DFT results

Within r2SCAN, Sc₅Ir₂Ga₅ (space group Immm) is found to have a CIE L* of 76, a redness (a*) of 0.00, a CIE 1976 b* coordinate of 1 and a metric chroma C*ab of 1.
AuSn₂As (space group R3̄m) was studied in r2SCAN, where its CIE L* equals 91, its redness (a*) equals 0.00, its CIE 1976 b* coordinate equals -1 and its metric chroma C*ab equals 1.
Within r2SCAN, CaIrZnIn (space group C2/m) is found to have a CIE L* of 80, a redness (a*) of -3, a CIE 1976 b* coordinate of 5 and a metric chroma C*ab of 5.
Ba₂SnTaO₆ (space group I4/m) was studied in r2SCAN, where its CIE L* equals 35, its redness (a*) equals -3, its CIE 1976 b* coordinate equals -12 and its metric chroma C*ab equals 12.
Ni₂TiGe (space group Fm3̄m) was studied in r2SCAN, where its CIE L* equals 74, its redness (a*) equals 3, its CIE 1976 b* coordinate equals -4 and its metric chroma C*ab equals 5.
Within r2SCAN, BaPd2Ag (space group R-3m) is found to have a CIE L* of 71, a redness (a*) of 5, a CIE 1976 b* coordinate of -1 and a metric chroma C*ab of 5.
Sc₄C₂BiP (space group P6̄m2) was studied in r2SCAN, where its CIE L* equals 73, its redness (a*) equals -6, its CIE 1976 b* coordinate equals -1 and its metric chroma C*ab equals 6.
Within r2SCAN, SrIn₂Ge (space group P2₁/m) is found to have a CIE L* of 81, a redness (a*) of 0.00, a CIE 1976 b* coordinate of 3 and a metric chroma C*ab of 3.
Within r2SCAN, Mg₃PdGa₃ (space group C2/m) is found to have a CIE L* of 86, a redness (a*) of 1, a CIE 1976 b* coordinate of -2 and a metric chroma C*ab of 2.
YPtSi (space group Pnma) was studied in r2SCAN, where its CIE L* equals 72, its redness (a*) equals 1, its CIE 1976 b* coordinate equals 4 and its metric chroma C*ab equals 4.
Within r2SCAN, CoZnSb (space group F4̄3m) is found to have a CIE L* of 75, a redness (a*) of 6, a CIE 1976 b* coordinate of 4 and a metric chroma C*ab of 8.
Within r2SCAN, Zr3Zn3Al2 (space group Cmcm) is found to have a CIE L* of 75, a redness (a*) of 2, a CIE 1976 b* coordinate of 7 and a metric chroma C*ab of 7.
Within r2SCAN, LaNiCu11 (space group C2/m) is found to have a CIE L* of 83, a redness (a*) of 0.00, a CIE 1976 b* coordinate of 8 and a metric chroma C*ab of 8.
Sr₂AuGa₃Ge₄ (space group P4̄m2) was studied in r2SCAN, where its CIE L* equals 79, its redness (a*) equals -1, its CIE 1976 b* coordinate equals -1 and its metric chroma C*ab equals 1.
Zr2WMn3 (space group R-3m) was studied in r2SCAN, where its CIE L* equals 80, its redness (a*) equals 1, its CIE 1976 b* coordinate equals -1 and its metric chroma C*ab equals 1.
Y₃Cu₂Si₄ (space group C2/m) was studied in r2SCAN, where its CIE L* equals 74, its redness (a*) equals -2, its CIE 1976 b* coordinate equals 7 and its metric chroma C*ab equals 7.
Y₃NiIn₃Si₂ (space group P6̄2m) was studied in r2SCAN, where its CIE L* equals 76, its redness (a*) equals -2, its CIE 1976 b* coordinate equals -2 and its metric chroma C*ab equals 3.
Within r2SCAN, SrCr₂P₂ (space group I4/mmm) is found to have a CIE L* of 65, a redness (a*) of -4, a CIE 1976 b* coordinate of 4 and a metric chroma C*ab of 6.
Sr₅Rh₁₄B₁₀ (space group Fmmm) was studied in r2SCAN, where its CIE L* equals 74, its redness (a*) equals 0.00, its CIE 1976 b* coordinate equals 6 and its metric chroma C*ab equals 6.
Within r2SCAN, V4CuGaC2 (space group P-6m2) is found to have a CIE L* of 76, a redness (a*) of 0.00, a CIE 1976 b* coordinate of -1 and a metric chroma C*ab of 1.
Within r2SCAN, Hf3CoB7 (space group Cmcm) is found to have a CIE L* of 75, a redness (a*) of 0.00, a CIE 1976 b* coordinate of 5 and a metric chroma C*ab of 5.
La2Cu4Zn3Al (space group P-4m2) was studied in r2SCAN, where its CIE L* equals 84, its redness (a*) equals 2, its CIE 1976 b* coordinate equals 5 and its metric chroma C*ab equals 6.
La₂AgGa₃Al₄ (space group P4̄m2) was studied in r2SCAN, where its CIE L* equals 81, its redness (a*) equals 0.00, its CIE 1976 b* coordinate equals 2 and its metric chroma C*ab equals 2.
Ca₄CuGa (space group I422) was studied in r2SCAN, where its CIE L* equals 89, its redness (a*) equals -4, its CIE 1976 b* coordinate equals 12 and its metric chroma C*ab equals 13.